[DFT-PBEsol] Co in No. 194, strained along the (0001) plane normal, no lateral cell relaxation (remark: past the first instability in PBEsol): in-plane normal stress in the [2-1-10] direction at the highest stress (tensile positive, compressive negative) = 14.3 GPa, in-plane normal stress perpendicular to [2-1-10] at maximum stress (tension positive) = 14.3 GPa, shortest Co–Co bond length at peak stress among bonds present in the unstrained crystal = 2.46 Å, largest separation of initially neighboring cobalt atoms at the highest stress reached = 2.84 Å
[DFT-r2SCAN] Al3Sc in No. 221, L1_2 structure, uniaxial strain normal to (110), lateral lattice fixed (remark: past the first instability in r2SCAN): in-plane normal stress in the [001] direction at the highest stress (tensile positive, compressive negative) = 10.6 GPa, in-plane normal stress perpendicular to [001] at maximum stress (tension positive) = 7.47 GPa, shortest Al–Al bond length at peak stress among bonds present in the unstrained crystal = 2.89 Å, largest separation of initially neighboring aluminum atoms at the highest stress reached = 3.93 Å, d_min(Al–Sc) at peak stress (neighbor pairs of the unstrained lattice) = 2.89 Å, length of the longest original Al–Sc bond at the stress maximum = 3.93 Å
[DFT-r2SCAN] TiAl in No. 123, L1_0 structure, equibiaxial tension in the (110) plane, stress-free along the normal (remark: past the first instability in r2SCAN): in-plane normal stress in the [001] direction at the highest stress (tensile positive, compressive negative) = 23.4 GPa, in-plane normal stress perpendicular to [001] at maximum stress (tension positive) = 22.4 GPa, shortest Ti–Ti bond length at peak stress among bonds present in the unstrained crystal = 2.58 Å, largest separation of initially neighboring titanium atoms at the highest stress reached = 3.43 Å, shortest Al–Al bond length at peak stress among bonds present in the unstrained crystal = 2.58 Å, largest separation of initially neighboring aluminum atoms at the highest stress reached = 3.43 Å
[DFT-r2SCAN] CoAl in No. 221, strained along the (110) plane normal, no lateral cell relaxation (remark: run without spin, though a magnetic state lies lower at the highest stress; past the first instability in r2SCAN): in-plane normal stress in the [001] direction at the highest stress (tensile positive, compressive negative) = 11.5 GPa, in-plane normal stress perpendicular to [001] at maximum stress (tension positive) = 9.12 GPa, d_min(Co–Al) at peak stress (neighbor pairs of the unstrained lattice) = 2.44 Å, length of the longest original Co–Al bond at the stress maximum = 2.85 Å, shortest Co–Co bond length at peak stress among bonds present in the unstrained crystal = 2.82 Å, largest separation of initially neighboring cobalt atoms at the highest stress reached = 3.18 Å